Calculated properties

Within TPSS, Nb2Pt2S7Br in No. 156 (middle pair) (remark: doubtful: the average over energy may be far from the value at the Fermi level itself, and can even change the other way) is found to have a density of states within about 0.4 eV of the Fermi level of 0.399 states/eV per atom.

Within r²SCAN, Y substituting for Gd in GdCoC in No. 131 (12.5% Y substitution) is found to have a density of states within about 0.4 eV of the Fermi level of 0.477 states/eV per atom, a spin polarisation near the Fermi level of -26.33 %, a net spin moment of the cell of 57.56 μB and a largest spin moment on one atom of 6.960 μB.

Cu substituting for Co (site 3 of 3) in Co3Pt2Pd2Ni in No. 115 (on 1 of 12 sublattice sites) was studied in r²SCAN, where its density of states within about 0.4 eV of the Fermi level equals 0.849 states/eV per atom, its spin polarisation near the Fermi level equals -64.92 %, its net spin moment of the cell equals 32.73 μB and its largest spin moment on one atom equals 2.293 μB.

Within HISS, Cl substituting for B in Mg2Rh5GaB2 in No. 127 (on 1 of 8 sublattice sites) is found to have a density of states within about 0.4 eV of the Fermi level of 0.180 states/eV per atom.

A neutral H interstitial defect in LuLaO2 in No. 166 (supercell size: 28 atoms) was studied in HSEsol, where its density of states within about 0.4 eV of the Fermi level equals 0.171 states/eV per atom.

Neutral antisite Co on the Pd sublattice (next to 5 Co, 3 Ni and 5 Pd) in Co3Pd2Ni5 in No. 8 (supercell size: 30 atoms) was studied in r2SCAN-L, where its density of states within about 0.4 eV of the Fermi level equals 1.199 states/eV per atom, its spin polarisation near the Fermi level equals -73.12 %, its net spin moment of the cell equals 29.43 μB and its largest spin moment on one atom equals 1.917 μB.

Within BEEF-vdW, Au7In2Ga2 in No. 12 (remark: doubtful: it relaxed to a cell whose proportions differ from the given one's by over 8%) is found to have a density of states within about 0.4 eV of the Fermi level of 0.295 states/eV per atom.

Within revTPSS, Ru4Rh in No. 164 is found to have a density of states within about 0.4 eV of the Fermi level of 0.924 states/eV per atom.

Within r2SCAN+SOC, a neutral Y monovacancy in Y2TaNbSi2 in No. 115 (supercell size: 24 atoms) is found to have a density of states within about 0.4 eV of the Fermi level of 0.593 states/eV per atom.

Au substituting for Sb in Cu3SbS4 in No. 31 (on 1 of 4 sublattice sites) was studied in optB88-vdW, where its density of states within about 0.4 eV of the Fermi level equals 0.425 states/eV per atom.

A neutral Ru vacancy in Sc4RuCu2Zn in R-3m (32-atom cell) was studied in HSE06, where its density of states within about 0.4 eV of the Fermi level equals 0.545 states/eV per atom.

Co substituting for Ir in Ba6IrPt2 in No. 148 (on 1 of 4 sublattice sites) was studied in GGA-PBEsol, where its density of states within about 0.4 eV of the Fermi level equals 0.722 states/eV per atom.

Within HSE06, BaIrNiAs2 in No. 119 is found to have a density of states within about 0.4 eV of the Fermi level of 0.624 states/eV per atom.

Ba3Ga2Si2 in No. 71 was studied in GGA-PBEsol, where its density of states within about 0.4 eV of the Fermi level equals 0.509 states/eV per atom.

Mo substituting for W in W2Cr2CN3 in No. 187 (12.5% Mo substitution) was studied in BEEF-vdW, where its density of states within about 0.4 eV of the Fermi level equals 0.586 states/eV per atom.

A neutral Pt vacancy (site 1 of 2) in Pt4Pd5In4 in P-1 (26-atom cell) was studied in optB88-vdW, where its density of states within about 0.4 eV of the Fermi level equals 0.436 states/eV per atom.

Sc5InAl2 in No. 140 was studied in MS0, where its density of states within about 0.4 eV of the Fermi level equals 0.884 states/eV per atom.

Within LDA (VWN), TiRh3 in Pm-3m is found to have a density of states within about 0.4 eV of the Fermi level of 0.913 states/eV per atom.

In substituting for Mg in ordered Mg0.5Zn1.5Ga in No. 71 (on 1 of 6 sublattice sites) was studied in HSE12, where its density of states within about 0.4 eV of the Fermi level equals 0.232 states/eV per atom.

Within r2SCAN+SOC, BaAl2Sn2 in P4/nmm is found to have a density of states within about 0.4 eV of the Fermi level of 0.327 states/eV per atom.

Neutral antisite Ti on the In sublattice in Ti3Rh2In3 in No. 189 (supercell size: 24 atoms) was studied in optPBE-vdW, where its density of states within about 0.4 eV of the Fermi level equals 0.874 states/eV per atom.

Within GGA-PBEsol, Li substituting for Au in Nb3Au2 in No. 139 (on 1 of 10 sublattice sites) is found to have a density of states within about 0.4 eV of the Fermi level of 0.645 states/eV per atom.

A neutral Sn monovacancy (site 3 of 6) in ordered Sn0.5Ge0.25Si0.25 in No. 6 (supercell size: 24 atoms) was studied in LDA (remark: doubtful), where its density of states within about 0.4 eV of the Fermi level equals 0.227 states/eV per atom.

Within r²SCAN, a neutral Pt interstitial in Ti3Pt4Si4 in C2/m (33-atom cell) is found to have a density of states within about 0.4 eV of the Fermi level of 0.541 states/eV per atom.